Calculated properties

Task: estimate the hybrid DFT (HSE06) result for RhLiRb2Br6 (space group P-3m1).
Answer: theoretical energy band gap 3.05 eV

Task: estimate the DFT (PBEsol) result for MoTi2 (space group I4/mmm) (remark: without LO-TO splitting).
Answer: highest optical phonon frequency at Γ 276 cm^-1

Q: What does DFT (PBEsol) give for Cd2MgS3 (space group P-3m1)?
A: The theoretical energy band gap is 0.83 eV.

Task: estimate the HSE12 result for PtRhWV (space group Pmmm).
Answer: cell volume per atom 14.1 Å3/atom